We ran r²SCAN on bismuth impurity at the CSL Σ9 (114)[1-10] symmetric tilt boundary in fcc copper (substitutional at the most compressed Cu site, one solute per 1.08 nm²) (remark: this method missed its lab check) and found that its segregation energy from a substitutional site in bulk Cu (negative if bound) is -0.05 eV.
When fluorine segregated at the Cu(001)∥TiN(001) coincidence interface (solute coverage 1 atom per 0.83 nm², 13:9 coincidence cell, 33.7° rotation, TiN strained 1.5% and 1.5%) is calculated with r²SCAN (remark: not checked against measurements; an idealized interface, with no sites tried inside the TiN), the segregation energy from a substitutional site in bulk Cu (negative if bound) (most stable site) is -2.18 eV.